First-principles data

At the PBE0-D3(BJ)//ωB97X-D3(BJ) level, an intermediate of the gas-phase ligand exchange ScCp3 + AlH3 → ScHCp2 + AlH2Cp (singlet, with both the old and the new bonds) (remark: not checked against measurements) shows an enthalpy minus the summed enthalpies of the isolated reactants, all at 298 K of -129.9 kJ/mol.
At the DFT (r2SCAN) level, the 11 O atoms (those within 4 Å of the defect) at an O vacancy holding one H (charge +1; as H on metal; the missing O was bonded to 2 In and 1 Zn; nearest metals In at 2.0 Å, Zn at 2.1 Å, In at 2.2 Å, In at 3.1 Å and Zn at 3.7 Å) in amorphous In-Zn oxide (In:Zn = 1:1) (remark: not checked against measurements; a learned potential made the glass; without the cell's charged background, about 0.2 eV higher per unit of positive charge) shows an average initial-state O 1s core-level binding energy shift relative to the same atoms in the defect-free structure of 0.12 eV.
At the detailed balance with unit sticking on rev-vdW-DF2 level, SiF4 adsorbed on Ru/Si-terminated CsCl-type RuSi(110) (remark: this method missed its lab check on binding energies) shows a lg(k_des/s⁻¹) at T = 200 °C of 13.2, a lg(k_des/s⁻¹) at T = 300 °C of 13.3 and a lg(k_des/s⁻¹) at T = 400 °C of 13.4.
At the harmonic transition-state theory on RPBE//rev-vdW-DF2 level, the reaction Rh(C2H5)F5* + H* → RhF5* + C2H6* on Al/Rh-terminated RhAl(110) (remark: the program warned about an electronic state; only an estimate, as no saddle converged; a reactant or product has no intact minimum) shows a base-10 logarithm of the per-site reverse rate constant in s⁻¹ at 300 °C and unit coverages of -19.3.
At the hybrid DFT (HSE06) level, V_O defect in amorphous In-Zn oxide, In/Zn = 2/1 (168-atom sample no. 8, Fermi level at the conduction band minimum, against ½O2) (remark: a learned potential made the glass; not checked against measurements) shows a formation energy of the most favorable site in the +2 charge state of 1.09 eV and a formation energy of the most favorable site in the 0 charge state of 2.55 eV.
According to r2SCAN+rVV10, the reaction H2O(g) → OH* + H* (dissociative adsorption) at neighbouring atoms of two dimers in one row (bare Ge and bare Ge) on clean Ge(001)-2×1 (2.56 nm² cell) (remark: this method missed its lab check on barriers) has an activation barrier relative to the adsorbed state of 0.77 eV, an apparent activation energy (TS relative to the separated reactants) of 0.13 eV and an Ea,rev of 1.19 eV.
According to rev-vdW-DF2, the band of the Si-H stretch of SiH bonded to three Si (one mode per cell) at the reacting site after the step PH3(g) → PH2* + H* (at two neighbouring top atoms (bare Si and bare Si)) on otherwise H-passivated (111) surface of Si (1.2 nm² cell) (remark: the product may have lower forms) has an average length of the stretching bonds of 1.508 Å.
According to ωB97M-V//PBE0-D3(BJ), the gas-phase reaction AsI → As + I has a BDE_298 of 189.8 kJ/mol, a ΔG (298 K, 1 bar) of 163 kJ/mol, a ΔG (500 K, 1 bar) of 145 kJ/mol and a ΔG (700 K, 1 bar) of 127 kJ/mol.
According to DD-PBE0 on HSE06 geometries, Ru at an interstitial site in monoclinic HfO2 (space group P21/c, No. 14) (charge +2, spin 1, about Ci symmetry, nucleus: O with 4 Hf at 2.18 to 2.29 Å, 2.64 Å from the atom with the most spin, mean of 2 alike) (remark: the ground state is unsure) has an a_iso(¹⁷O) of -21.4 MHz, an A_dip(¹⁷O) (A∥ = A_iso + 2A_dip) of -5.11 MHz and a net spin within the atom's Voronoi cell of 0.069 electrons.
According to ωB97M-V//ωB97X-D3(BJ), the gas-phase dissociation GaH3(NMe3) → GaH2(NMe3) + H (remark: not checked against measurements) has a BDE at 0 K of 3.57 eV.
At the DFT (r2SCAN) level, a pair made of an Al vacancy and H at an interstitial site in sapphire (Al2O3) (charge -2, atom: O with 3 Al at 1.77 to 1.85 Å, 2.0 Å from the defect) shows a ground-state partial charge on oxygen from Bader analysis of -1.64 e and an O Bader charge variation ΔQ with respect to the perfect lattice of 0.03 e.
At the RPBE//r2SCAN+rVV10 level, the ligand transfer F* + HCl → Cl* + HF, which hands Cl to a top Al atom (originally bonded to 4 F and 2 O) on amorphous-state AlOF (1.39 nm² cell) (remark: r2SCAN+rVV10 missed its lab check on barriers; a higher saddle may lie on the way; one site of one small amorphous model; the barrier may be largely the molecule's release from another site; the saddle may be that of another motion; the starting site has a lower form) shows an activation barrier relative to the adsorbed state of 0.86 eV, an energy of the transition state relative to the isolated reactants of 0.99 eV, a reverse activation energy from an intermediate of 0.62 eV and a highest overall barrier between any state and a later state, with the desorption step counted of 0.99 eV.
According to hybrid DFT (HSE06), interstitial H near the interface of pseudomorphic Si on Si0.75Ge0.25(001) (8.2 Å into the Si0.75Ge0.25 from interface 1, bonded to 2 Si at charge +1, bonded to 1 Si at charge -1) (remark: one site in one model; a metastable level; this method missed its lab check; includes rebonding) has an ε_vert(-1→0) − E_VBM(Si0.75Ge0.25) of 0.08 eV, an E_relax after vertical transition (-1 → 0) of 0.22 eV and a ΔQ = (Σ mi ΔR_i²)^½ between charge states 0 and -1 of 5.7 amu^½ Å.
According to PBEsol on HSE06 geometries, a pair made of a C dopant on an O site and a N dopant on an O site in α-quartz SiO2 (space group P3221, No. 154) (charge 0, spin 1/2, about C1 symmetry, nucleus: Si with 3 O at 1.62 to 1.64 Å and 1 C at 1.86 Å, 1.86 Å from the atom with the most spin) (remark: the isotropic part lacks core polarization) has an isotropic part of the ²⁹Si hyperfine tensor of 35.9 MHz and an anisotropic ²⁹Si hyperfine constant b (A∥ = a + 2b) of -1.69 MHz.
At the rev-vdW-DF2 level, the reaction CH3C(O)O* → CH3CO* + O* on Ir(111) shows a C–O distance in the transition state, breaking bond of 1.69 Å, a transition-state imaginary-mode wavenumber with immobile slab atoms, sign dropped of 377 1/cm, a net Bader charge of the adsorbate at the transition state of -0.79 e and a ZPE difference between transition state and initial state of -0.08 eV.
According to DFT (LDA), wurtzite GaN with Sc on 8.33% of the cation sites ((0001) film at 0% biaxial strain, one quasi-random Ga44Sc4N48 cell) (remark: the same calculation in r2SCAN+rVV10 missed its lab check) has an ion-clamped dielectric constant perpendicular to c of 5.79 and an electronic contribution-only relative permittivity ε∞,33, 3 ∥ c of 5.97.
At the r2SCAN+rVV10 level, polar orthorhombic (Pca21) HfO2 with Be on 6.25% of the cation sites and compensating vacancies on 3.12% of the O sites (stress-free, one quasi-random Hf30Be2O62 cell, lowest unconstrained path found for polarization reversal in 32 formula units) (remark: not checked against measurements) shows a polarization reversal barrier of 41.4 meV per formula unit.
According to DFT (r2SCAN), an O atom (bonded to 2 In and 1 Ga; 3.76 Å from the defect) at an O vacancy holding one H (charge +1; as H on metal; the missing O was bonded to 2 Ga and 1 Zn; nearest metals Ga at 1.8 Å, Ga at 2.1 Å, Zn at 2.7 Å, In at 3.6 Å and In at 3.9 Å) in reduced-density amorphous InGaZnO4 (ρ = 5.24 g cm⁻³) (remark: such values missed their lab check; a learned potential made the glass) has a ¹⁷O C_Q of 5.70 MHz and an electric field gradient asymmetry parameter of 0.46.
At the DFT (r2SCAN) level, boron-doped wurtzite GaN (4.17% of cation sites) ((0001) film at +3% biaxial strain, one quasi-random Ga46B2N48 cell) (remark: not checked against measurements) shows a √(C33^D/ρ) of 7.90 km s⁻¹.
According to LC-ωPBE, a threefold-coordinated Ge atom with one dangling bond and three O neighbours, near the interface between GeO2 and Ge(111) (5.9 Å into the amorphous GeO2 from interface 2, total charge 0, reaction: Ge• + H2 → Ge-H + H) (remark: one path at one site in one model; not checked against measurements) has an Ea (forward) of 1.01 eV, an Ea,rev of 0.19 eV and an energy of reaction (final minus initial state) of 0.83 eV.
At the PBEsol on HSE06 geometries level, an O vacancy (charge +1; spin moment 1 μB; 4.8 Å into the amorphous Al2O3 from the interface at the Ga face (0001) of Al0.25Ga0.75N; nearest its centre are O at 1.5 Å, Al at 1.6 Å and Al at 1.9 Å) in a stack of Al2O3 on (0001)-oriented Al0.25Ga0.75N (remark: atoms' shifts narrowly missed their lab check; one small model of the interface; the glass has partly ordered; atoms move off their sites) shows a defect-induced initial-state ΔEB(O 1s) for one atom at a distance of 1.5 Å from the defect center of 0.97 eV, a defect-induced initial-state ΔEB(Al 2p) for one atom at a distance of 1.6 Å from the defect center of 0.87 eV, a defect-induced initial-state ΔEB(Al 2p) for one atom at a distance of 1.9 Å from the defect center of 0.58 eV, a defect-induced initial-state ΔEB(Al 2p) for one atom at a distance of 2.1 Å from the defect center of -0.51 eV, a defect-induced initial-state ΔEB(O 1s) for one atom at a distance of 2.5 Å from the defect center of 0.35 eV and a defect-induced initial-state O 1s binding-energy shift averaged over 2 atoms 2.8 Å from the defect center (lower-valued of 2 site types at that distance) of 0.42 eV.
According to CCSD(T)//ωB97X-D3(BJ), the ligand-exchange pathway from Al(CH3)2Cl + SiCl4 to Al(CH3)Cl2 + SiCl3CH3 in the gas phase (remark: not checked against measurements) has a ΔrH(298 K) of -89.0 kJ/mol.
According to r2SCAN-D4//ωB97X-D3(BJ), dissociative electron capture by gaseous AgCl(NH3) to form the AgCl⁻ anion and neutral NH3 (remark: not checked against measurements) has a 0 K thermochemical threshold energy of -0.30 eV.
According to r2SCAN+rVV10, the etch step *Au + *Cl → AuCl(g) (the Au is an adatom, and takes Cl from the terrace) on Au(111) with 0.9 Cl per nm² on its terrace (1.16 nm² cell) has a gold-chlorine distance in the transition-state geometry, for the bond that forms of 3.11 Å, an Au–Cl separation at the saddle point (shortest of 3 bonds broken in the reaction) of 2.78 Å, an Au–Cl separation at the saddle point (longest of 3 bonds broken in the reaction) of 5.08 Å and a lower bound on the imaginary-mode wavenumber of the transition state of 48 1/cm.
At the RPBE//rev-vdW-DF2 level, the bond scission of adsorbed HCO that gives CH* and O* on molybdenum (111) shows an activation energy (Ea) relative to the adsorbed reactant state of 0.59 eV.
At the DFT (PBEsol) level, wurtzite GaN with 8.33% Mg and 8.33% Ti on the cation sublattice ((0001) film at 0% biaxial strain, one quasi-random Ga40Mg4Ti4N48 cell) (remark: the same calculation in HSE06 missed its lab check) shows a theoretical Eg (counting any defect levels) of 1.80 eV.
According to B3LYP-D4/C-PCM, the first transition state in the aqueous cleavage of the Si-O bond of Si(CH3)3-OSi(OH)3 (a cluster model of a silylated oxide or low-k film) by OH⁻ (3 further explicit waters, etchant at 1 mol/L, associative path; at this point: Si-O forms) has a silicon–oxygen separation along the bond to the leaving group of 1.759 Å, an imaginary frequency (absolute value) of 133 1/cm, a silicon–oxygen separation along the forming bond of 2.420 Å and a forming bond–leaving group bond angle of 173 deg.
At the ωB97M-V without VV10//ωB97X-D3(BJ) level, gaseous GaMe(OAc) (name: (acetato)(methyl)gallium) shows a permanent dipole moment (PDM) of 0.97 D.
According to rev-vdW-DF2, inward hopping of F at the Si termination of C54-TiSi2(111) (axes a < b < c, the most weakly bound atom of an adsorbed layer of 4.4 F atoms/nm² (3 per cell), with the others left on the surface, from its most stable site on the surface to that up to 2.15 Å deep) (remark: not checked against measurements; the clean surface is partly reconstructed; metastable, as a structure with another adatom moved lies lower; a lower route may have been missed; the saddle leads to a state with another adatom moved) has an overall electronic energy barrier (w/o ZPVE) of 2.73 eV, a ZPE correction to the activation energy of 0 eV and a ν0(300 °C) of 6.9e+11 s⁻¹.
At the DFT (PBEsol) level, cadmium-doped wurtzite ZnO (25% of cation sites) ((0001) film at -1% biaxial strain, one quasi-random Zn36Cd12O48 cell) (remark: the same calculation in HSE06 missed its lab check) shows a theoretical Eg (counting any defect levels) of 0.29 eV.
According to RPBE on r2SCAN+rVV10 geometries, the Mo/o-Hf0.5Zr0.5O2/Mo stack in short circuit ((001)-oriented Pca2_1 film, (110)-oriented metal) (8 cation planes thick, ordered alloy, bcc Mo strained to fit the film, abrupt single-domain model, polarization counted from cubic fluorite, with La in place of all the outermost cations and 1/2 O removed for each outermost cation at its top interface, polarized toward the top interface) (remark: the same calculation in HSE06 missed its lab check) has an EC − EF at the interface that the polarisation points away from of 1.40 eV, a Φn (P pointing toward the interface) of 1.34 eV, a Schottky barrier for holes ΦBp (P away from the contact) of 2.74 eV and a φBp at the interface where P points from the film into the electrode of 2.79 eV.
At the DFT (LDA) level, a 3-layer stack of GaS in AbbA CaaC AbbA stacking (sites lettered from the bottom, anions in capitals) (remark: not checked against measurements; the LDA lacks long-range dispersion) shows an interlayer E_bind (per interface) of 8.47 meV/Å^2.